HISS gives an Al_Zn center in AgZnGa (space group #107) (1 in 9) an average DOS within approximately ±0.4 eV of the Fermi level of 0.202 states/eV per atom.

r2SCAN+D3(BJ) gives TaMoS3Se (space group #160) (remark: doubtful: the cells may differ in a second way, such as a distortion that only some of them made, so their differences needn't come from the stated change) an average DOS within approximately ±0.4 eV of the Fermi level of 0.359 states/eV per atom.